First-principles data

Mg3ScGaO6 (R3m) by PBEsol → computed band gap 2.7 eV